Simulation summary

Crystal; Symmetry; Functional; Remark; Formation energy [eV atom⁻¹]
TiMoNiAl; F4̄3m; DFT-PBEsol; -; -0.22
CsBiTe₂; R3m; PET-OMat-S+D3(BJ) (machine-learned potential); -; -0.61
Ca2Ag; I4/mcm; r2SCAN+SOC; -; -0.22
Sn₂Pb₃S₃Se₂; R3̄m; DFT (LDA); doubtful: it includes the strain energy of another functional's geometry; -0.54
Y₂IrSi₂; P4/mbm; r2SCAN-L; -; -0.95
Cu₂TeI₂Br₄; P1̄; r2SCAN+rVV10; -; -0.51
BTaO₄; F4̄3m; DFT-r2SCAN; -; -2.73
Ti₂VC₃; P3̄m1; PET-OMAD-S (machine-learned potential); -; -0.82
MgZrP2; R-3m; PET-OMAD-S (machine-learned potential); -; -0.96
Sc₃N₂; R3̄m; DFT-r2SCAN; -; -1.74
Pb3S2Se; Cmcm; r2SCAN+rVV10; -; -0.70
MgTl2Cl4; C2/m; DFT-r2SCAN; -; -1.60
Ba₂OsBiO₆; R3̄; r2SCAN+rVV10; not the ground state; -2.11
Ti3NiRh2; P4/mmm; DFT (LDA); -; -0.63
Cs₂ZnSnTe₄; I4̄2m; DFT-HSE06; -; -0.77
PbCdSn₂Sb₄; I4̄; SCAN+rVV10; -; 0.12
In3Ga4P4As3; R3m; DFT-HSE06; -; -0.37
BaHBr₂; P2/m; DFT (LDA); doubtful: it includes the strain energy of another functional's geometry; -1.91
ZrSnSSe₃; Cm; rVV10; doubtful: it relaxed to a cell whose proportions differ from the given one's by over 8%; -0.90
GeSSe; P2₁/m; DFT-r2SCAN; doubtful: it includes the strain energy of another functional's geometry; -0.22
Hf3ZrCN3; P4/mmm; DFT (LDA); -; -1.92
Ba₆Se₃TeS₂; C2/m; DFT-HSE06; -; -2.24
Sr2PdAl3; P-6m2; DFT-r2SCAN; -; -0.42
SiGeN₂O; P1; DFT-PBEsol; -; -1.13
Al4Se3S3; P1; PET-OMAD-S+D3(BJ) (machine-learned potential); -; -0.93
CaAu3SnGe; P-6m2; DFT-r2SCAN; -; -0.23
Ti₂MoZn; Fm3̄m; r2SCAN+SOC; -; -0.18
MgTaPt₆; Cmmm; DFT-HSE06; -; -0.72
BaAuIn2Si; I4mm; MS2; -; -0.45
SrTiNiAs₂; I4̄m2; DFT-r2SCAN; -; -1.02
Tl₃IBr₂; Immm; SevenNet-l3i5 (machine-learned potential); -; -0.89
K₃CuC₄N₄; R3c; PET-OMat-S (machine-learned potential); -; -0.32